Calculated properties

HoAl₃ (Pm3̄m, no. 221) by DFT-r2SCAN -> shear modulus 73 GPa, Young's modulus 170 GPa
Mn₂Ga₂Se₅ (P3̄m1, no. 164), (0001) face by r2SCAN+rVV10 -> surface energy 0.13 J/m²
Cu₁₆InGa₁₅Te₁₆S₁₆ (P1, no. 1) by r2SCANh -> net moment 0.00 μB per atom
Fe₅Zn₃ (Cmmm, no. 65) by DFT-r2SCAN -> computed band gap 0.00 eV
ZnNiAl4O8 (F-43m) by r2SCAN+U -> net moment 0.00 μB per atom
SrLa₄Si₃O₁₃ (P6₃, no. 173) by DFT-r2SCAN -> computed band gap 5.19 eV
BaGd₂NiO₅ (Immm, no. 71), neutral Gd vacancy (VGd), Gd-rich limit by DFT-r2SCAN -> defect formation energy 8.94 eV
GeSi₇ (I4̄3m, no. 217) by r2SCAN+rVV10 -> energy of formation 0.00 eV per atom
Lu₅Si₃ (P6₃/mcm, no. 193) by DFT-r2SCAN -> net moment 0.00 μB per atom
Sc2InSe4 (C2/m) by DFT-r2SCAN -> volume 25.7 Å³ per atom
CoNbO₄ (I4₁md, no. 109) by DFT-HSE06 -> computed band gap 3.31 eV
Al₂GeSe (I4̄2d, no. 122) by DFT-HSE06 -> computed least direct gap 2.00 eV, computed band gap with spin-orbit coupling 1.80 eV
scandium orthotantalate (Pbcn, no. 60), neutral O vacancy (VO), O-rich limit by DFT-r2SCAN -> defect formation energy 6.89 eV
cadmium(II) selenide (P3₂21, no. 154), H at an interstitial site (Hᵢ) by the study of a defect (r2SCAN+rVV10, against HSE06's band edges) -> formation energy of interstitial H⁺ at the valence-band top 0.53 eV, defect's formation energy in mid-gap, under the growth that favours it 1.15 eV
BaMg₂V₂O₈ (P3̄, no. 147) by r2SCAN+U -> shear modulus 22 GPa, Young's modulus 59 GPa
LaCuTeS (P2₁/c, no. 14), (111̄) face by r2SCAN+rVV10 -> ionization potential 4.77 eV
Ca11Mg(O2)6F12 (P1) by DFT-r2SCAN -> energy of formation -3.15 eV per atom
SnGe₃O₈ (Immm, no. 71) by DFT-HSE06 -> complexity factor of the electrons in HSE06 1, electron mass in HSE06, in the lightest direction 0.22 mₑ, electron mass in HSE06, in the heaviest direction 0.30 mₑ, assured complexity factor of the electrons in HSE06 1, assured density-of-states mass of the electrons in HSE06 0.26 mₑ, least vertical distance from the electrons' band to the next, near its edge, in HSE06, up to 5 eV 3.11 eV
V2WOs (Fm-3m), (331) surface by DFT-r2SCAN -> work function 4.35 eV
Th₃Pt₄Zn₄ (Immm, no. 71) by r2SCAN+rVV10 -> shear modulus 23 GPa, Young's modulus 65 GPa
delta′-strontium metasilicate by r2SCAN+rVV10 -> energy of formation -3.30 eV per atom [experiment: SrSiO3 (C2/c): formation enthalpy = -390.6 kcal/mol]
Ag₂GaAlTe₄ (I4̄, no. 82), (110) face by DFT-r2SCAN (remark: on (110), next to Ga and Te) -> barrier to splitting gaseous H2 in r2SCAN 0.903 eV, energy of H2's fragments side by side in r2SCAN 0.53 eV, transition-state energy for splitting H2 in r2SCAN 0.90 eV
Zr₅NiSb₃ (P6₃/mcm, no. 193), (101̄0) face by RPBE -> adsorption energy of H by RPBE -0.87 eV
CaBeO₂ (I4̄2d, no. 122) by DFT-HSE06 -> computed least direct gap 6.74 eV, density 3.33 g/cm³, energy above competing phases 189 meV/atom